Computed values

Task: estimate the LDA result for Ni3W2MoP3 in Amm2 (remark: doubtful: it includes the strain energy of another functional's geometry).
Answer: mixing energy relative to WNiP and MoNiP in the P-62m structure -2.113 meV/atom

Q: What does HSE06 give for a neutral Al-on-La antisite in AlLa3O in Pm-3m (40-atom cell)?
A: The electronic density of states near the Fermi level (within about 0.4 eV) is 0.503 states/eV per atom.

Task: estimate the GGA-PBEsol result for the (010) surface of Au3InSbBi in P2_1/m (6.1 Å film).
Answer: mean nearest-neighbour (NN) spacing 2.720 Å, slab thickness d between the centres of the outermost atoms 5.128 Å and shortest interatomic distance 2.666 Å

Q: What does GGA-PBEsol give for the (10-10) surface of Sc3Ru2Ir in P-3m1 (3.9 Å film)?
A: The work function is 2.70 eV.

Q: What does HSE06+D3(BJ) give for a Cl-for-Se substitution (site 2 of 4) in ordered In0.5Ga0.5Se in P-6m2 (1 in 24)?
A: The computed HOMO-LUMO gap is 0.000 eV.

Q: What does r²SCAN give for Ni9Ti2Zr in R-3m?
A: The cell volume per atom is 11.9 Å³/atom.

Task: estimate the r²SCAN result for Cs2GeF2Br2Cl2 in Fmmm (remark: doubtful).
Answer: hole effective mass (harmonic mean over directions) 1.364 mₑ

Q: What does HSE12+SOC give for the (100) surface of CdCa2Sb2 in Cmc2_1 (9.2 Å film) (remark: doubtful: it includes the strain energy of another functional's geometry)?
A: The γ_surf is 0.78 J m-2.

Q: What does TPSS give for a neutral Sc interstitial in ScFeSi in P4/nmm (24-atom cell, from the pure elements) (remark: doubtful: it includes the strain energy of another functional's geometry)?
A: The formation energy is 2.56 eV.

Q: What does rev-vdW-DF2 give for MnSnSe4 in P-1?
A: The electronic density of states near the Fermi level (within about 0.4 eV) is 0.399 states/eV per atom, the spin polarization around the Fermi energy is -0.82 % and the maximum site-projected spin moment is 2.969 μB.

Q: What does GGA-PBEsol give for a neutral B interstitial in NaBa3N in P63/mmc (30-atom cell)?
A: The electronic density of states near the Fermi level (within about 0.4 eV) is 0.833 states/eV per atom.

Q: What does r²SCAN give for the (101) surface of Pd5Sc4Y in P4/mmm (6.5 Å film)?
A: The computed energy band gap is 0.00 eV.